Computed values

Within HSE06, Al2 As1 P1 [P-4m2, no. 115] (remark: doubtful: it includes the strain energy of another functional's geometry) is found to have an alloy formation enthalpy from the F-43m parent compounds AlP and AlAs of 8.591 meV per atom.

Within WC, Al4 As3 P1 [P-43m, no. 215] (remark: doubtful: it includes the strain energy of another functional's geometry) is found to have an alloy formation enthalpy from the F-43m parent compounds AlP and AlAs of 4.742 meV per atom.

Within WC, Al4 As1 P3 [P-43m, no. 215] (remark: doubtful: it includes the strain energy of another functional's geometry) is found to have an alloy formation enthalpy from the F-43m parent compounds AlP and AlAs of 5.052 meV per atom.